Computed values

HSE06@PBE run on GaAlAs2 (space group P3m1), +2% biaxial strain in the (0001) plane, other dimensions held finished: computed band-gap energy = 1.12 eV
PBE run on YbScSb₄ (ytterbium scandium antimonide) (space group Amm2, No. 38) finished: formation energy from the elements = -0.53 eV atom⁻¹